HSE06 gives the N-Li pair (N(O)–Li(i)) in wurtzite ZnO (charge +1, spin 1/2, about Cs symmetry, nucleus: Li with 3 O at 1.92 to 1.94 Å and 6 Zn at 2.38 to 2.48 Å, part of the defect, 2.45 Å from the atom with the most spin) a principal ⁷Li hyperfine value (smallest in size) of 1.14 MHz, a principal ⁷Li hyperfine value (middle in size) of -3.40 MHz and a principal ⁷Li hyperfine value (largest in size) of -3.43 MHz.